Calculated properties

- Pb2SSe in P4mm, #99, Cl substitutional on S, 1/8 substitution: PBEsol unit cell dimension a 4.263 Å, cell parameter along the c axis 6.031 Å, average distance from the impurity site to the 6 nearest atoms 3.157 Å, relative variation of the volume per atom 0.617 %
- Y5Ag(101) surface in P4/mmm, #123, 13.6 Å thick film: PBEsol theoretical VBM–CBM gap 0.00 eV
- Hf2ZrS4Se2 in Cm, #8, freestanding sheet, 2-layer: MGGAC (remark: doubtful) electron effective mass 0.48 m_e
- V2W5 in C2/m, #12: r2SCAN+SOC density of states within about 0.2 eV of the Fermi energy 0.419 states/eV per atom
- Ti2Sn3S6Se4 in C2/m, #12: rVV10 (remark: without LO-TO splitting) highest Γ-point phonon frequency 355 1/cm
- Ta5Se4 in I4/m: PET-MAD-S 1.6 (machine-learned potential) compression modulus 131 GPa
- Co5Pt6Ni in Immm, #71, neutral Pt vacancy (next to 6 Co, 2 Ni and 4 Pt), 36-atom supercell, elemental reference states: PBEsol E_form 2.24 eV
- AgCo4MnTe8 in F-43m, #216: PBEsol ΔHf -0.15 eV/atom
- Zr4GaSi in P4/mcc, #124: r2SCAN density of states within about 0.4 eV of the Fermi energy 0.762 states/eV per atom
- Ti2PbN in R-3m, #166: HSE06 theoretical VBM–CBM gap 0.00 eV
- Mn3Cu4Ge2 in P-62m, (10-10) surface, 17.9 Å film: PBEsol density of states within about 0.2 eV of the Fermi energy 0.510 states/eV per atom, near-EF spin polarization -13.58 %, maximum local spin moment 3.479 μ_B
- rock-salt scandium monosulfide in Fm-3m, #225, Ni substitutional on Sc, 1/16 substitution: optB88-vdW density of states within about 0.4 eV of the Fermi energy 0.524 states/eV per atom
- Pd3Te2(100) surface in Cmcm, #63, 5.8 Å thick film: HSE06 theoretical VBM–CBM gap 0.00 eV
- Ir2Cu3(10-11) surface in R-3m, #166, 6.9 Å thick film: LDA density of states within about 0.2 eV of the Fermi energy 0.737 states/eV per atom
- Rb2KRhCl6 in P-3m1: PBEsol (remark: doubtful) electron effective mass 1.45 m_e
- CaPd2GeSi in I4mm, (100) surface, 6.3 Å film: HSE06 (remark: doubtful) density of states within about 0.2 eV of the Fermi energy 0.497 states/eV per atom